When Ti₂RhIrAs₂ [Pm, monoclinic] is calculated with r2SCAN, the average net Bader charge per Ti atom is 1.52 e, the average net Bader charge per Rh atom is -0.97 e, the average net Bader charge per Ir atom is -1.24 e and the average net Bader charge per As atom is -0.42 e.
When Tl₂CaNpS₄ [P2/m, monoclinic] is calculated with r2SCAN+rVV10, the average net Bader charge per Tl atom is 0.60 e, the average net Bader charge per Ca atom is 1.51 e, the average net Bader charge per Np atom is 2.02 e and the average net Bader charge per S atom is -1.18 e.